DFT results

r²SCAN predicts that HfTaN2 (#194) has a ΔEf of -1.49 eV per atom.